First-principles data

DFT-LDA predicts that Rh2P (space group Fm-3m) has an electronic density of states near the Fermi level (within about 0.2 eV) of 0.309 states/eV per atom and an average v$_{F}$ of 8.783 10⁵ m/s.
rev-vdW-DF2 gives trigonal TaSnPtS$_{6}$ (space group #156) (uniaxially strained by -1% along [1-100]) an atomic volume of 20.3 Å³ per atom.
DFT (r2SCAN) gives tetragonal PbHfO$_{2}$S (space group #123) (at a pressure of 3 GPa) an atomic volume of 17.0 Å³ per atom.
As measured, unstrained Pd (phase not stated) has a band gap of 0 eV (a metal, no gap). DFT (PBE) predicts that hcp Pd (+2% biaxial strain parallel to (10-10)) has a calculated bandgap energy of 0.00 eV.
MACE-MPA-0 (machine-learned potential) predicts that WRuSi (space group F-43m) has a formation energy from the elements of -0.12 eV atom⁻¹.
DFT (PBEsol) gives LuScTa2O8 (space group Cm) (-3% uniaxial strain along [100]) a calculated bandgap energy of 3.49 eV.
MACE-MPA-0 (machine-learned potential) gives monoclinic RuPd$_{2}$NiSi$_{4}$ (space group #6) (under uniaxial strain of +2.4% in the [100] direction, other dimensions fixed) a strain energy of 6.683 meV atom⁻¹ and an axial stress under uniaxial loading (tensile positive) of 6.192 GPa.
Experiment gives GeO2 (P42/mnm) a formation enthalpy of -580 kJ/mol (tetragonal, 298 K). rVV10 gives tetragonal GeO$_{2}$ (remark: doubtful: it includes the strain energy of another functional's geometry) a formation energy from the elements of -1.72 eV atom⁻¹.
DFT (PBE) gives orthorhombic Ga$_{3}$Al$_{3}$P$_{5}$As (space group #25) a total (electronic + ionic) dielectric constant of 12.0.
DFT-LDA gives tetragonal ScInN$_{2}$ (space group #123) an atomic volume of 11.7 Å³ per atom.
DFT (PBE) gives FeCoPdIr (space group Pmmm) an electronic density of states near the Fermi level (within about 0.2 eV) of 1.076 states/eV per atom, an average v$_{F}$ of 3.146 10⁵ m/s, an electron spin polarization in an energy window around E$_{F}$ of -7.89 % and a maximum spin magnetic moment on a single atom of 2.907 Bohr magnetons.
DFT (PBEsol) gives AgIn (space group P-6m2) (+4.5% biaxial strain in the (0001) plane, other dimensions held) (remark: without LO-TO splitting) a highest-frequency Γ mode without LO–TO splitting of 131 1/cm.
In the lab, TiN (Fm-3m) shows a C44 of 163 GPa (cubic). RPBE gives delta-TiN a C44 of 157.9 GPa.
PBE+U gives Ca2VNbO6 (space group P21/m) a maximum spin magnetic moment on a single atom of 1.820 Bohr magnetons.
DFT (PBEsol) gives cubic TaNb$_{3}$ (space group #225) a lattice parameter a of 6.546 Å, a theoretical density of 10.89 g/cm³, an avg. NN distance r$_{NN}$ of 2.834 Å, a shortest Nb–X distance (X in the first shell) of 2.834 Å and a distance from niobium to the furthest atom in its first coordination sphere of 2.834 Å.
SevenNet-0 (machine-learned potential) gives rhombohedral AgGaSn$_{2}$O$_{6}$ (space group #146) a bulk modulus of 139 GPa.
In the lab, Cd3P2 (P42/nmc) shows a formation enthalpy of -100.9 kJ/mol (298 K). DFT (PBEsol) gives cubic Cd$_{3}$P$_{2}$ (space group #206) a formation energy from the elements of -0.02 eV atom⁻¹.
DFT (PBE) predicts that tetragonal CsInSn$_{2}$O$_{6}$ (space group #123) has a theoretical density of 6.851 g/cm³, an avg. NN distance r$_{NN}$ of 2.207 Å, a lattice parameter a of 4.163 Å, a lattice parameter c of 8.126 Å and a mean bond length between the Sn site and its 6 nearest neighbours of 2.084 Å.
In experiments on FeAlO3 (orthorhombic, Pna21), the saturation moment per atom is 0.08 μB (powder, approximate, spontaneous magnetization per Fe). PBE+U gives FeAlO3 (space group R-3) a net magnetization of 0.00 μB per atom.
DFT (PBE) gives L12 LaSn3 (space group Pm-3m) a lowest optical-branch frequency at the BZ center (negative for an imaginary mode) of 52.14 1/cm.
PET-OMat-S (machine-learned potential) gives B2 TiOs a bulk modulus of 243 GPa.
GFN1-xTB (tight binding) predicts that rhombohedral HfSi$_{2}$N$_{4}$ (space group #160) (same cell size and shape as GeSi$_{2}$N$_{4}$) (remark: doubtful) has a reciprocal of the direction-averaged inverse hole effective mass of 2.760 m_e.
MACE-MPA-0 (machine-learned potential) gives orthorhombic Zr$_{3}$NbTi$_{4}$Si$_{8}$ (space group #25) (+0.8% biaxial strain parallel to (001)) an atomic volume of 16.2 Å³ per atom.
DFT (PBEsol) predicts that orthorhombic WTiO$_{4}$ (space group #30) (under uniaxial strain of -2.4% in the [100] direction, other dimensions fixed) has an electronic density of states near the Fermi level (within about 0.4 eV) of 0.610 states/eV per atom, a strain energy of 7.698 meV atom⁻¹ and an axial stress under uniaxial loading (tensile positive) of -8.966 GPa.
Measurements on Na2O (Fm-3m) find a formation enthalpy of -414.22 kJ/mol (298.15 K). DFT (PBE) predicts that orthorhombic Na$_{2}$O (space group #62) has a formation energy from the elements of -1.14 eV atom⁻¹.
DFT (r2SCAN) gives rhombohedral InAl$_{4}$Sb$_{5}$ (space group #160) (at a pressure of 2 GPa) a reciprocal of the direction-averaged inverse hole effective mass of 0.215 m_e.
DFT (PBEsol) gives trigonal InF$_{3}$ (space group #164) a lowest optical-branch frequency at the BZ center (negative for an imaginary mode) of 140.7 1/cm and a one-third of the trace of the high-frequency dielectric tensor of 2.692.
DFT-LDA predicts that trigonal HfPt$_{2}$Se$_{6}$ (space group #164) (uniaxially strained by -0.5% along [1-100]) has an electronic density of states near the Fermi level (within about 0.2 eV) of 0.144 states/eV per atom.
DFT (PBE) predicts that CoRh2O4 (space group Fd-3m) has a net magnetization of 0.43 μB per atom.
DFT (PBE) gives orthorhombic HfSnS$_{4}$ (space group #74) (-0.75% biaxial strain parallel to (010)) a strain energy of 0.795 meV atom⁻¹ and an avg. in-plane stress (+ = tension) of -0.674 GPa.
WC gives monoclinic Ta$_{4}$NbVC$_{4}$ (space group #12) an electronic density of states near the Fermi level (within about 0.2 eV) of 0.374 states/eV per atom.
MACE-MPA-0 (machine-learned potential) gives trigonal MgCdZn$_{2}$S$_{4}$ (space group #156) (uniaxially strained by +1.5% along [0001]) a strain energy of 1.415 meV atom⁻¹ and an axial stress under uniaxial loading (tensile positive) of 1.356 GPa.